1. LuN<sub>3</sub>W (C2/c): r2SCAN+rVV10 V/N 13.9 Å³ per atom